Simulation summary

Ag2TeI4 in I4/m was studied in AM05, where its bulk modulus K equals 3 GPa.